| formula | symmetry | theory | remark | result |
|---|---|---|---|---|
| tetragonal lanthanum ruthenium copper carbide (La₂RuCuC) | #123 | PBEsol | without LO-TO splitting | maximum zone-center phonon frequency (no LO-TO splitting) 721 cm⁻¹ |
| orthorhombic CoAl₂ intermetallic | #63 | HSE06 | - | DOS near EF (about ±0.2 eV) 0.223 states/eV per atom; GH 94.49 GPa; Young's modulus (Voigt–Reuss–Hill average) 235.4 GPa; Poisson's ratio (Hill) 0.245; polycrystalline longitudinal sound velocity 7.506 km/s; vt (polycrystal) 4.360 km/s |
| orthorhombic CdBe₂SSe₂ | #36 | PBEsol | - | lowest optical phonon frequency at Γ (imaginary shown as negative) 60.51 cm⁻¹; ⟨ε∞⟩ 6.371; n∞ (orientational average) 2.524 |
| trigonal PdNaO₆Br | #149 | LDA | - | average volume per atom 11.7 A^3/atom |